First-principles data

| crystal | symmetry | theory | result |
|---|---|---|---|
| trigonal lithium protactinium bromide (Li2PaBr6) | P-31c | r2SCAN+rVV10 | magnetic polarization J 0.045 T |
| Ta2TeSe3 | P-6m2 | r2SCAN+rVV10 | magnetic polarization J 0.13 T; spin polarisation at the Fermi level -28 % |
| monoclinic Ba3SbO6 | P21/c | r2SCAN meta-GGA | magnetic polarization J 0.067 T; spin polarisation at the Fermi level -100 % |
| tetragonal barium lanthanum manganese oxide (BaLa2Mn2O7) | I4/mmm | r2SCAN+U | magnetic polarization J 0.58 T; spin polarisation at the Fermi level 100 % |
| NbV5Mo2 | I4/mmm | r2SCAN meta-GGA | magnetic polarization J 0.22 T; spin polarisation at the Fermi level -30 % |
| hexagonal intermetallic Zr2PtAuAl2 | P-6m2 | r2SCAN meta-GGA | magnetic polarization J 0.12 T; spin polarisation at the Fermi level -4 % |
| Rb2LiPuF6 | Fm-3m | r2SCAN meta-GGA | magnetic polarization J 0.35 T |
| orthorhombic yttrium uranium plutonium oxide (Y2UPuO8) | Pmmm | r2SCAN+U | magnetic polarization J 0.31 T |
| monoclinic chromium americium iodide (CrAmI6) | C2/m | r2SCAN+U+rVV10 | magnetic polarization J 0.32 T; spin polarisation at the Fermi level 100 % |
| SrCeO2Br | Cmc21 | r2SCAN+U | magnetic polarization J 0.10 T |
| monoclinic CrGeTe6 | C2/m | r2SCAN+rVV10 | magnetic polarization J 0.13 T; spin polarisation at the Fermi level 12 % |
| tetragonal lithium vanadium fluoride (Li2VF6) | P42/mnm | r2SCAN+U | magnetic polarization J 0.13 T |
| orthorhombic intermetallic Rh2Pt3Sn | Fddd | r2SCAN meta-GGA | magnetic polarization J 0.22 T; spin polarisation at the Fermi level -28 % |
| cubic manganese selenide (Mn5Se8) | F-43m | r2SCAN meta-GGA | magnetic polarization J 0.76 T; spin polarisation at the Fermi level 100 % |
| orthorhombic yttrium aluminum silicide (Y3AlSi2) | Pnma | r2SCAN meta-GGA | magnetic polarization J 0.040 T; spin polarisation at the Fermi level 16 % |
| orthorhombic yttrium bismuth selenide (Y7BiSe5) | Cmcm | r2SCAN+rVV10 | magnetic polarization J 0.027 T; spin polarisation at the Fermi level -7 % |